| Crystal | Symmetry | Theory | Density [g/cm³] | Mean distance to the nearest neighbour [Å] | Lattice constant a [Å] | Lattice constant b [Å] | Lattice constant c [Å] | Β of the conventional cell [°] |
|---|---|---|---|---|---|---|---|---|
| BrISn | C2/m, #12 | r2SCAN+rVV10 | 4.815 | 3.056 | 15.21 | 4.397 | 7.558 | 117.4 |